Compound  Symmetry  Method  Result
Mg2AuSn  P4/mmm  r2SCAN  imaginary part of the dielectric constant due to interband transitions at 0.5 eV 46; imaginary part of the dielectric constant due to interband transitions at 0.75 eV 34; imaginary part of the dielectric constant due to interband transitions at 1 eV 20; imaginary part of the dielectric constant due to interband transitions at 1.25 eV 19; imaginary part of the dielectric constant due to interband transitions at 1.5 eV 11; imaginary part of the dielectric constant due to interband transitions at 2 eV 8.1
NiPd2Ga8 intermetallic  C2/m, #12  r2SCAN  imaginary part of the dielectric constant due to interband transitions at 3 eV 13; imaginary part of the dielectric constant due to interband transitions at 5 eV 7.8